{"compound": "O-site vacancy in the amorphous phase of InGaZnO4", "system": "independent structural model 6 with 168 atoms", "method": "HSE06 + transition-state theory with r2SCAN prefactors", "remark": "a learned potential made the glass; not checked against measurements", "log10 of the defect diffusion coefficient in cm²/s for charge state +2 at 100 °C": -19.7, "log10 of the defect diffusion coefficient in cm²/s for charge state +2 at 200 °C": -15.8, "log10 of the defect diffusion coefficient in cm²/s for charge state +2 at 300 °C": -13.3, "log10 of the defect diffusion coefficient in cm²/s for charge state +2 at 400 °C": -11.6}